Simulation summary

formula & space group & functional & result \\
\hline
Sc6C4O & #12 & r2SCAN & volume 14.1 Å³ per atom \\
TiGa2Li2GeO8 & #146 & derived from the study of a defect (r²SCAN, against HSE06's band edges), and from the study of self-trapping (r²SCAN, with the carrier's self-interaction removed) & cost of replacing a hole by a proton -1.54 eV \\